Mn at the Ir/β-Si3N4 coincidence phase boundary, (111) plane of Ir against (0001) plane of β-Si3N4 (areal solute density 1/1.60 nm⁻², commensurate 25:3 surface cells, θ = 30°, ε(Si3N4) = 3.2%, 3.2%) was studied in RPBE (remark: the same calculation in r2SCAN missed its lab check; an idealized interface, with no sites tried inside the Si3N4; includes a transfer of charge that parted faces wouldn't have), where its change in Griffith work of interfacial separation per solute atom (Rice-Wang, negative if embrittling), solute on the Si3N4 fracture surface equals 0.93 eV.

bond scission in cyclo[C(CH2CH3)(SiH3)CHCHCHCH]* giving (EtCp)* and SiH3* on the Ni-terminated (100) facet of δ-Ni2Si (cell edges b < a < c) was studied in rev-vdW-DF2 (remark: not checked against measurements), where its reaction energy for separately adsorbed reactants and products equals -0.63 eV.

an O vacancy near the SiO2/4H-SiC(1-100) interface (1.2 Å from interface 2 in a-SiO2, coordinated by 2 Si) was studied in HISS (remark: one site in one model; a metastable level in HSE06; the same calculation in HSE06 missed its lab check), where its (+2/+1) charge transition level above the VBM of 4H-SiC equals 0.50 eV and its (+1/0) charge transition level above the VBM of 4H-SiC equals 0.33 eV.

A F substitutional on C (FC) in B4C in Cm (Wyckoff 2a site, 4-fold coordinated by B, mean neighbour distance 1.56 Å) was studied in DD-RSH-CAM, where its charge-state transition level (+/-) referenced to the VBM equals 1.82 eV and its charge-state transition level (+/-) under the CBM equals 2.19 eV.

Within RPBE//r2SCAN+rVV10, the reaction Ge2H6(g) → Ge2H5* + H* (dissociative adsorption) at the two atoms of one dimer (bare Si and bare Si) on Si(001)-(2×1) with all other surface sites capped by H (lateral cell area of 2.36 nm²) (remark: r2SCAN+rVV10 missed its lab check on barriers) is found to have an activation energy with respect to the adsorbed reactant of 0.22 eV, a transition-state energy relative to the separated reactants of 0.32 eV, a barrier for the reverse reaction of 2.12 eV and an overall activation energy, largest rise from any state to a later one of 0.32 eV.

Within HSE06 on r2SCAN geometries, an O atom (bonded to 3 Ga; 2.55 Å from the defect) at interstitial H (charge -1; as a hydroxyl; nearest metals Ga at 2.3 Å, Ga at 2.4 Å, In at 2.6 Å, Ga at 2.8 Å and Ga at 3.0 Å) in amorphous In-Ga mixed oxide with a molar In-to-Ga ratio of 1:5 (remark: such values missed their lab check; a learned potential made the glass; metals trap two of the electrons, and in HSE06 such forms are almost never as stable as charge +1) is found to have a ¹⁷O quadrupolar coupling constant C_Q of 5.17 MHz.

Within HSE06 ΔSCF on r2SCAN geometries, a Ge substitutional on N (GeN) in beta-Si3N4 in P6_3/m (charge +1, on the N site with 3 Si at 1.73 Å, atom: N with 3 Si at 1.85 Å and 1 Ge at 2.16 Å, 2.2 Å from the defect) (remark: such values missed their lab check) is found to have a ΔEB(N 1s) relative to the same site in the perfect lattice of 1.85 eV and a N 1s XPS chemical shift vs. the mean of all nitrogen sites in the defect-free crystal of 1.55 eV.

rutile TiO2 with 2 Sc for Ti and 2 F for O in 8 formula units (lowest arrangement found, stress-free, space group P1, the ideal rutile cell's axes a ≤ b) was studied in DFT-PBEsol (remark: the same calculation in PBEsol on the r2SCAN+rVV10 structure missed its lab check), where its optical dielectric constant ε_opt (E ∥ a) equals 5.75, its optical dielectric constant along the b axis equals 5.73 and its optical dielectric constant along the c axis equals 6.58.

Within r2SCAN+rVV10, single Au atom on freestanding monolayer 1H-MoTe2 with an O_Te substitutional defect in the upper face (relaxed adsorption geometry, approach from above) is found to have a Bader charge on the Au atom of -0.20 e, a Hirshfeld spin moment of Au of 0.43 μB, a total magnetic moment of 1 μB and a distance of closest approach between Au and Te atoms of 2.76 Å.

An O atom (bonded to 3 Ga; 2.50 Å from the defect) at an O vacancy (charge +2; the missing O was bonded to 2 Ga and 1 Zn; nearest metals Zn at 2.2 Å, Ga at 2.3 Å, Ga at 2.3 Å, Ga at 3.0 Å and Ga at 3.2 Å) in a-InGaZnO (In:Ga:Zn = 1:2:1) was studied in LAK on r2SCAN geometries (remark: such values missed their lab check; a learned potential made the glass), where its ¹⁷O quadrupolar coupling constant C_Q equals 5.96 MHz.

a-InGaZnO (In:Ga:Zn = 2:1:3) with one O atom replaced by F (O site with d(O–Ga) = 1.87 Å and d(O–Zn) = 1.97, 2.02, 2.20 Å in the defect-free cell, εF at CBM, μ = ½E(F2) and ½E(O2)) was studied in HISS (remark: a learned potential made the glass; not checked against measurements; one site in one model), where its formation energy at charge +1 equals -0.99 eV.

Within r2SCAN+rVV10, Zn-doped monoclinic ZrO2 (P21/c) with Zn on 3.12% of cation sites and charge-compensating vacancies on 1.56% of O sites (in-plane lattice fixed to the polar phase's (111) plane at +2% biaxial strain, most stable orientation of this phase, one Zr31ZnO63 special quasirandom structure) (remark: not checked against measurements) is found to have a ⟨ε^S⟩, static relative permittivity of 21.3, a static ε^S33 in the film frame, long axis at ~55° and twofold axis at ~55° to the film normal, normal within the obtuse monoclinic angle of 22.4, an ε∞ (mean) of 4.99, a smallest principal static relative permittivity, strain-clamped of 18.5, an intermediate principal static dielectric constant at constant strain of 22.2 and a largest principal static dielectric constant at fixed strain of 23.2.

An O-site vacancy next to an O-site vacancy (VO–VO) in baddeleyite (ZrO2) (charge -1, spin 1/2, on the O site with 4 Zr at a mean 2.21 Å and the O site with 4 Zr at a mean 2.21 Å, about Ci symmetry, nucleus: Zr with 6 O at 2.05 to 2.29 Å, 3.36 Å from the atom with the most spin, mean of 2 alike) was studied in DD-PBE0 on HSE06 geometries (remark: not checked against measurements), where its quadrupole interaction constant eQV_zz/h for zirconium-91 equals -31.6 MHz.

The reaction Ru(tmm)(CO)3 → Ru(tmm)(CO)2* + CO* (Ru(tmm)(CO)3 = tricarbonyl(trimethylenemethane)ruthenium) at a full inhibitor layer of aniline (bound by aniline → C6H6N* + H*; 4.5 per nm²), less one molecule per cell, on bare C54-TiSi2(001) (1.57 nm² cell, gas at 10 Pa) was studied in transition-state theory on rev-vdW-DF2//r2SCAN+rVV10 (remark: not checked against measurements; a spectator ligand has slipped on or left its metal; from a constrained structure, not a true saddle; other bonds change too; the inhibitors move aside, over an unknown barrier; the product can fall back, so it assumes a further step that takes 1 s; the slab has a lower form; the top may be a constrained point on the way into the layer; with estimated vibrations), where its log10 of the net rate per site in s⁻¹ at 150 °C, ignoring competing reactions equals -21.8, its log10 of the net rate per site in s⁻¹ at 250 °C, ignoring competing reactions equals -20.5 and its log10 of the net rate per site in s⁻¹ at 350 °C, ignoring competing reactions equals -19.7.

Within DFT-r2SCAN, oxygen vacancy near the a-HfO2/a-InGa3Zn2O8 interface (mixed Ga/In coordination (2 Ga, 1 In), 2.5 Å inside a-InGa3Zn2O8 from interface 1) (remark: one site in one model; one charge is only metastable; the glass itself may hold the carrier; includes a wider rearrangement of the stack; a lower structure may be missing; the same calculation in HSE06 missed its lab check) is found to have a (+2/0) charge transition level above the VBM of amorphous InGa3Zn2O8 of 1.86 eV.

An Y substitutional on Ti (YTi) in anatase (TiO2) (energetically preferred configuration in each charge state) was studied in DFT-HSE06 (remark: an unsure charge correction; not checked against measurements), where its shift of the defect formation energy on +1.5% hydrostatic volume change, q = -1, Fermi level pinned at the valence band maximum equals -291 meV, its formation enthalpy change of the defect in charge state -1 with +2% equibiaxial strain in the (001) plane, Fermi energy at the valence-band edge equals -329 meV and its formation energy relative to the unstrained crystal at +1% strain under [100] uniaxial stress, charge -1, Fermi energy at the valence band edge equals -63 meV.